{"formula": "WTiB", "sg": "Cmcm, #63", "case": "(150) surface plane", "xc": "r²SCAN", "work function φ [eV]": 4.8}
{"formula": "Cd9Ru4La11", "sg": "Cmmm, #65", "case": "(100) surface plane", "xc": "r²SCAN", "work function φ [eV]": 2.7}
{"formula": "MoW", "sg": "Cmmm, #65", "case": "(010) surface plane", "xc": "r²SCAN", "work function φ [eV]": 4.7}
{"formula": "Rb2Sb3Te6", "sg": "C2/m", "case": "(131) surface", "xc": "r2SCAN+rVV10", "work function φ [eV]": 4.4}
{"formula": "GaPr2", "sg": "Pnma, #62", "case": "(010) surface plane", "xc": "r2SCAN+rVV10", "work function φ [eV]": 3.3}
{"formula": "Lu3Sb2Se", "sg": "Immm, #71", "case": "(010) surface plane", "xc": "r²SCAN", "work function φ [eV]": 3.2}
{"formula": "Hf3MoZn2", "sg": "P-3m1", "case": "(11-20) surface", "xc": "r²SCAN", "work function φ [eV]": 4.3}
{"formula": "Co2Sc6H", "sg": "P2_1/c, #14", "case": "(102) surface plane, non-spin-polarized", "xc": "r²SCAN", "work function φ [eV]": 3.6}
{"formula": "Os2ThSi2", "sg": "I4/mmm, #139", "case": "(105) surface plane", "xc": "r2SCAN+rVV10", "work function φ [eV]": 3.8}
{"formula": "Re2V13", "sg": "P-1, #2", "case": "(131) surface plane", "xc": "r²SCAN", "work function φ [eV]": 4.8}
{"formula": "Zr4Zn2O", "sg": "P4/mmm", "case": "(110) surface", "xc": "r²SCAN", "work function φ [eV]": 3.7}
{"formula": "GaZr3N", "sg": "Cmcm, #63", "case": "(011) surface plane", "xc": "r²SCAN", "work function φ [eV]": 3.6}
{"formula": "ZnHf3N", "sg": "Cmcm, #63", "case": "(010) surface plane", "xc": "r²SCAN", "work function φ [eV]": 4.5}
{"formula": "GaHf4Si", "sg": "P4/mcc, #124", "case": "(001) surface plane", "xc": "r²SCAN", "work function φ [eV]": 4.4}
{"formula": "CeRhAl4Si2", "sg": "P4/mmm", "case": "(101) surface", "xc": "r²SCAN", "work function φ [eV]": 3.6}
{"formula": "V3Ti2C4", "sg": "C2/m, #12", "case": "(101) surface plane", "xc": "r²SCAN", "work function φ [eV]": 4.0}
{"formula": "Y5SbSe4", "sg": "Immm, #71", "case": "(010) surface plane", "xc": "r²SCAN", "work function φ [eV]": 2.9}
{"formula": "In4AsSe3", "sg": "I4/mmm", "case": "(100) surface", "xc": "r2SCAN+rVV10", "work function φ [eV]": 4.2}
{"formula": "ScDy2", "sg": "P6_3/mmc, #194", "case": "(0001) surface plane", "xc": "r2SCAN+rVV10", "work function φ [eV]": 3.5}
{"formula": "La2Te", "sg": "Pnma, #62", "case": "(101) surface plane", "xc": "r2SCAN+rVV10", "work function φ [eV]": 3.1}
{"formula": "Sr3Zn2Bi4", "sg": "C2/m", "case": "(20-1) surface", "xc": "r2SCAN+rVV10", "work function φ [eV]": 2.7}
{"formula": "Sr5Si7", "sg": "P-62m, #189", "case": "(10-10) surface plane", "xc": "r2SCAN+rVV10", "work function φ [eV]": 3.5}
{"formula": "AuGd", "sg": "Pm-3m, #221", "case": "(221) surface plane", "xc": "r²SCAN", "work function φ [eV]": 3.0}
{"formula": "Hf2Si", "sg": "I4/mcm, #140", "case": "(312) surface plane", "xc": "r2SCAN+rVV10", "work function φ [eV]": 3.9}
{"formula": "C16 Zr2Ni", "sg": "I4/mcm", "case": "(211) surface, no spin", "xc": "r²SCAN", "work function φ [eV]": 3.9}
{"formula": "Co2Sc5", "sg": "C2/c, #15", "case": "(312) surface plane, non-spin-polarized", "xc": "r²SCAN", "work function φ [eV]": 3.3}
{"formula": "V5Ge3C", "sg": "P6_3/mcm, #193", "case": "(11-22) surface plane", "xc": "r²SCAN", "work function φ [eV]": 4.4}
{"formula": "L21 InCu2Er", "case": "(331) surface plane", "xc": "GGA-PBEsol", "work function φ [eV]": 3.5}
{"formula": "YRuB2", "sg": "Pnma", "case": "(101) surface", "xc": "r²SCAN", "work function φ [eV]": 2.4}
{"formula": "CuRh2Pr2", "sg": "C2/c, #15", "case": "(201) surface plane", "xc": "r²SCAN", "work function φ [eV]": 3.1}
{"formula": "Co3Fe2Si", "sg": "P-3m1, #164", "case": "(01-12) surface plane", "xc": "r²SCAN", "work function φ [eV]": 4.9}
{"formula": "β-USi2", "case": "(21-30) surface plane", "observed": "USi2 (phase not stated): work function = 3 eV (thermionic emission)", "xc": "r²SCAN", "work function φ [eV]": 4.0}